Calculated properties

Crystal & Symmetry & System & Theory & Result \\
\hline
BaCu & P63/mmc & +2.4% biaxial strain in the (11-20) plane & PBE & mean density of states in a window of roughly ±0.2 eV centred on EF 0.685 states/eV per atom; elastic strain energy 4.211 meV atom⁻¹; direction-averaged in-plane stress σip (positive for tension) 0.758 GPa \\
Mo3SnTe8 & - & nanosheet & LDA & mean density of states in a window of roughly ±0.2 eV centred on EF 0.454 states/eV per atom \\